Calculations on Zr3TiO8 (P-4m2) (at 5 GPa) with revPBE yield an average volume per atom of 11 Å^3/atom.
Calculations on Ba<sub>4</sub>ORbSb<sub>3</sub> (I4/mcm, tetragonal) (+2% biaxial strain in the (001) plane) with SevenNet-0 (machine-learned potential) yield an average volume per atom of 39 Å^3/atom.